Simulation summary

Q: What does r²SCAN give for the Frank partial bounding an intrinsic stacking fault in ZnTe (zinc telluride) (No. 216) (Burgers vector 1/3⟨111⟩, line along ⟨110⟩, fault plane (111), lowest core structure found, dipole array with cores 20 Å apart) (remark: not checked against measurements)?
A: The shortest Zn-Te bond (at the Zn core) is 2.55 Å, the longest Zn-Te bond (at the Zn core) is 2.90 Å, the shortest Zn-Zn bond (at the Zn core) is 2.50 Å and the longest Zn-Zn bond (at the Zn core) is 2.53 Å.